Simulation summary

r2SCAN meta-GGA gives CaScNi2As2 (space group P6_3/mmc, No. 194) a reflectance (450 nm) of 44 %, a reflectance (550 nm) of 41 %, a reflectance (633 nm) of 40 % and a reflectance (650 nm) of 40 %.